Simulation summary

Hf1 N1 Zr2 [C2], +0.5% uniaxial strain along [100]
functional: r2SCAN
remark: without LO-TO splitting
maximum zone-center phonon frequency (no LO-TO splitting): 503 cm-1

Pb2 S3 Sr1 [P-3m1]
functional: PET-MAD-S 1.6 (machine-learned potential)
Voigt–Reuss–Hill shear modulus: 30.37 GPa
modulus of elasticity (Hill average): 76.76 GPa
c11: 92.58 GPa
c12: 30.20 GPa
c13: 40.65 GPa
c33: 79.32 GPa